HSE06 predicts that Ca4Te3O [Pm-3m] (remark: doubtful: it includes the strain energy of another functional's geometry) has an energy of mixing from CaO and CaTe in the Fm-3m structure of 434.4 meV/atom.
LAK gives cubic Ca4TeO3 [#221] (remark: doubtful: it includes the strain energy of another functional's geometry) an energy of mixing from CaO and CaTe in the Fm-3m structure of 742.8 meV/atom.